Computed values

adsorbate-free Pd (111) facet, surface Pd atom (bonded to 9 Pd, and to Mo of the adsorbate; level with the adsorbate-free surface's top heavy atom) beside the adsorbed product of the step MoO2Cl2 → MoO2Cl* + Cl*, coverage = 0.95/nm2 | r²SCAN ΔSCF on r²SCAN+rVV10 geometries (remark: its lab check passed, but had no case like this; the product may have lower forms) | core-level Pd 3d5/2 binding energy (from the Fermi level, calibrated to one measured line): 335.92 eV | core-level Pd 3d5/2 binding-energy shift (relative to the substrate's own line): 0.83 eV | initial-state part of the Pd 3d5/2 shift (relative to the substrate's own line): 0.42 eV | final-state (screening) part of the Pd 3d5/2 shift (relative to the substrate's own line): 0.41 eV